Simulation summary

With DFT-r2SCAN, we obtain for ordered In0.75Ga0.25N (Pm) (shear strain of +2.4% between the [010] and [100] directions) a mean distance to the nearest neighbour of 2.054 Å, a shortest distance from Ga to its first shell of neighbours of 1.951 Å and a longest distance from Ga to its first shell of neighbours of 2.043 Å.